Calculated properties

compound & symmetry & functional & result \\
\hline
C$_{22}$H$_{32}$N$_2$O$_{11}$ & P1, No. 1 & r2SCAN+rVV10 & N 2p electron count per atom (filled states) 3.9; DOS-weighted average of E − E$_{VBM}$ over occupied N 2p states -6.79 eV \\
InK$_6$S$_4$ & P6$_3$mc, No. 186 & r2SCAN+rVV10 & principal component of the electric field gradient at the indium site 1.54 ×10²¹ V/m²; asymmetry parameter of the electric field gradient at In 0.00; abs(C$_Q$) for In 28.8 MHz; highest zero-field quadrupole resonance frequency of the In nuclei 4.79 MHz \\
ZnCuTa & I4mm, No. 107 & DFT (r2SCAN) & N(E$_F$) with SOC 0.46 per eV per atom; spin-orbit-corrected cohesive energy E$_{coh}$ 4.32 eV atom⁻¹ \\
Ru$_5$MoY$_2$B$_2$ & P4/mbm, No. 127 & DFT (r2SCAN) & ⟨ε$_2$^inter⟩ (800–2500 nm) 31 \\
WCrCa$_2$O$_6$ & P$\bar{1}$, No. 2 & r2SCAN+U & second-order elastic constant C$_{24}$ 13.7 GPa; second-order elastic constant C$_{25}$ 2.7 GPa; second-order elastic constant C$_{26}$ -6.1 GPa; second-order elastic constant C$_{34}$ 19.0 GPa; second-order elastic constant C$_{35}$ 3.6 GPa; second-order elastic constant C$_{36}$ 13.4 GPa \\
Be$_2$RaAs$_2$ & I4/mmm, No. 139 & r2SCAN + SOC & split-off energy Δ$_{so}$ 0.52 eV; spin splitting ΔE$_{VB}$ 0.00 meV; k-linear spin-splitting coefficient of the valence band 0.00 eV Å; spin splitting of the conduction band 0.00 meV; linear spin-splitting coefficient of the conduction band 0.00 eV Å \\
CuPd$_2$Cr & P4/mmm, No. 123 & DFT (r2SCAN) & B$_0$ 159 GPa \\
Zr8Co2C & C2/m & DFT (r2SCAN) & ρλ along the worst axis 35.1 ×10⁻¹⁶ Ω m² \\
NiAs-type titanium monoarsenide & - & DFT (r2SCAN) & real relative permittivity (n² − k²) at 633 nm 6.0; dielectric loss factor ε″ at 633 nm wavelength 17 \\
Pt$_2$LaBa & P4/mmm, No. 123 & DFT (r2SCAN) & G-modulus 20.9 GPa; elastic modulus (E) 56.7 GPa; Poisson's ratio σ 0.35; ρ 10.5 g/cm3; hydrostatic bulk modulus 65.1 GPa; universal anisotropy index A^U 1.1 \\
NiLaF$_5$ & C2/c, No. 15 & r2SCAN+U shifted to the HSE06 gap & n (E ∥ b, λ = 589 nm) 1.50; refractive index for 589 nm light polarised parallel to the c-axis 1.51; refractive index n at 589 nm for polarisation normal to (100) 1.53 \\
KBiW$_2$O$_8$ (potassium bismuth double tungstate) & C2/c, No. 15 & DFT (r2SCAN) & second-order elastic constant C$_{46}$ -9.3 GPa \\